r²SCAN+rVV10 predicts that Cu2CdSiTe3Se (space group Cm) has a density of 5.80 g/cm³, an energy above competing phases of 26 meV/atom and a cohesive energy of 3.34 eV/atom.

r²SCAN+D4 gives Ge2S (space group Cmcm, orthorhombic) a density of 4.24 g/cm³ and an energy above competing phases of 76 meV/atom.

r²SCAN gives Pt7Ag (space group Fm-3m, cubic) a density of 19.82 g/cm³, an energy above competing phases of 6 meV/atom, a cohesive energy of 5.32 eV/atom and a states at Fermi level of 1.25 per eV per atom.

r²SCAN predicts that Nb3Cr8Al (space group R3m, rhombohedral) has a density of 7.42 g/cm³, an energy above competing phases of 193 meV/atom, a cohesive energy of 4.11 eV/atom and a states at Fermi level of 0.55 per eV per atom.

r²SCAN+U gives Cr5N6 (space group P63/mcm, hexagonal) a density of 5.76 g/cm³, an energy above competing phases of 344 meV/atom and a states at Fermi level of 0.08 per eV per atom.

r²SCAN predicts that Ca5(AsO4)3Cl (space group P63, hexagonal) has a density of 3.61 g/cm³, an energy above competing phases of -20 meV/atom and a cohesive energy of 5.14 eV/atom.

r²SCAN gives YFeSi2 (space group P21/m) a density of 5.12 g/cm³, an energy above competing phases of -14 meV/atom, a cohesive energy of 5.16 eV/atom and a states at Fermi level of 0.35 per eV per atom.

r²SCAN+D4 gives Bi8Se9 (space group R-3m, rhombohedral) a density of 7.75 g/cm³, an energy above competing phases of 4 meV/atom and a states at Fermi level of 0.04 per eV per atom.

r²SCAN predicts that K2TlGdI6 (space group P21/c, monoclinic) has a density of 4.46 g/cm³, an energy above competing phases of -2 meV/atom and a cohesive energy of 3.02 eV/atom.

r²SCAN predicts that Sc2O2(SeO3) (space group P21/c, monoclinic) has a density of 3.84 g/cm³, an energy above competing phases of -14 meV/atom and a cohesive energy of 5.85 eV/atom.

r²SCAN+rVV10 gives rock-salt HoTe (space group Fm-3m) a density of 8.60 g/cm³ and a states at Fermi level of 0.532 per eV per atom.

As measured, GdSi2 (I41/amd) has a density of 6.19 g/cm³ (tetragonal, theoretical density). r²SCAN predicts that GdSi2 (gadolinium disilicide) (space group I41/amd, tetragonal) has a density of 6.08 g/cm³, an energy above competing phases of 41 meV/atom, a cohesive energy of 5.03 eV/atom and a states at Fermi level of 0.46 per eV per atom.